Formula & Space group & System & Method & Remark & Calculated E$_{gap}$ [eV] & measured \\
\hline
NaBr & P4$_{2}$/mnm, no. 136 & - & sX-LDA & - & 4.78 & NaBr (rock-salt, Fm-3m): band gap 7.5 eV (approximate) \\
alpha-KHF$_{2}$ & - & - & hybrid DFT (HSE06) & - & 9.40 & - \\
Sr$_{4}$NBiO & I4mm, no. 107 & - & DFT-PBEsol & - & 0.29 & - \\
ScRuIn & I4mm, no. 107 & - & DFT (r2SCAN) & - & 0.28 & - \\
MnRhPtZn & F-43m, no. 216 & - & hybrid DFT (HSE06) & - & 0.00 & - \\
Rb2Cd2H4ClF & I4/mmm & - & r2SCAN+SOC & - & 0.00 & - \\
HfZr2S2Se4 & P3m1 & -1.5% biaxial strain in the (0001) plane & rVV10 & doubtful: the gap is so narrow that the bands may be crossed or inverted & 0.10 & - \\
Zr$_{3}$NbN$_{4}$ & Pm-3m, no. 221 & - & GAM & - & 0.00 & - \\